First-principles data

1. ScRhCuSi (F-43m): optB88-vdW calculated band gap 0.0 eV
2. Al2Ga2N3P (#8): PBEsol (remark: doubtful: the gap is so narrow that the bands may be crossed or inverted) calculated band gap 0.1 eV